Calculated properties

rVV10 predicts that the I_{Te} defect (site 4 of 6) in Ge₃Bi₂Te₆ [Cm] (site fraction 1/18) has a ΔE_sub of -0.10 eV.